Simulation summary

Crystal	Space group	Functional	Result
lead tin telluride (PbSn3Te4)	Pm-3m, no. 221	HSE06 with spin-orbit coupling	SOC-included electronic gap at the HSE06 level 0.00 eV
Zr2Pt2GeSi	P21/m, no. 11	HSE06 with spin-orbit coupling	SOC-included electronic gap at the HSE06 level 0.00 eV
barium calcium gold arsenide (BaCaAu2As2)	Pnnm, no. 58	HSE06 with spin-orbit coupling	SOC-included electronic gap at the HSE06 level 0.00 eV; E_inv (HSE06, negative for inverted bands) -0.59 eV
barium tin germanide (Ba3Sn4Ge2)	P-3m1, no. 164	HSE06 with spin-orbit coupling	SOC-included electronic gap at the HSE06 level 0.00 eV; E_inv (HSE06, negative for inverted bands) -0.86 eV
CdSnGe2Te4	P4/mmm	HSE06 with spin-orbit coupling	SOC-included electronic gap at the HSE06 level 0.00 eV
alpha-WSi2	-	HSE06 with spin-orbit coupling	SOC-included electronic gap at the HSE06 level 0.00 eV
Bi2Po2Te	R-3m	HSE06 with spin-orbit coupling	SOC-included electronic gap at the HSE06 level 0.00 eV; E_inv (HSE06, negative for inverted bands) -1.24 eV
titanium iridium arsenide (TiIrAs)	Pnma, no. 62	HSE06 with spin-orbit coupling	SOC-included electronic gap at the HSE06 level 0.00 eV; E_inv (HSE06, negative for inverted bands) -0.52 eV
lithium silver mercury antimonide (Li5AgHg3Sb4)	P-43m, no. 215	HSE06 with spin-orbit coupling	SOC-included electronic gap at the HSE06 level 0.00 eV; E_inv (HSE06, negative for inverted bands) -0.66 eV
intermetallic GaBi	Pnnm, no. 58	HSE06 with spin-orbit coupling	SOC-included electronic gap at the HSE06 level 0.00 eV; E_inv (HSE06, negative for inverted bands) -0.42 eV
intermetallic NaHgBi	Pnma, no. 62	HSE06 with spin-orbit coupling	SOC-included electronic gap at the HSE06 level 0.00 eV
MgAgGa3Sb4	P-43m	HSE06 with spin-orbit coupling	SOC-included electronic gap at the HSE06 level 0.00 eV; E_inv (HSE06, negative for inverted bands) -0.69 eV
In2BiSb	Cmmm	HSE06 with spin-orbit coupling	SOC-included electronic gap at the HSE06 level 0.00 eV; E_inv (HSE06, negative for inverted bands) -0.47 eV
iridium germanide (Ir3Ge7)	Im-3m, no. 229	HSE06 with spin-orbit coupling	SOC-included electronic gap at the HSE06 level 0.00 eV; E_inv (HSE06, negative for inverted bands) -0.13 eV
CdGa6GeAs8	F-43m	HSE06 with spin-orbit coupling	SOC-included electronic gap at the HSE06 level 0.00 eV; E_inv (HSE06, negative for inverted bands) -0.32 eV
strontium tin selenide (SrSn3Se4)	Pm-3m, no. 221	HSE06 with spin-orbit coupling	SOC-included electronic gap at the HSE06 level 0.00 eV
titanium rhodium arsenide (TiRhAs)	Pnma, no. 62	HSE06 with spin-orbit coupling	SOC-included electronic gap at the HSE06 level 0.00 eV; E_inv (HSE06, negative for inverted bands) -1.64 eV
GaSn4Sb	P63mc	HSE06 with spin-orbit coupling	SOC-included electronic gap at the HSE06 level 0.00 eV; E_inv (HSE06, negative for inverted bands) -0.07 eV
Ag2HgGeTe4	P-42c, no. 112	HSE06 with spin-orbit coupling	SOC-included electronic gap at the HSE06 level 0.00 eV; E_inv (HSE06, negative for inverted bands) -0.10 eV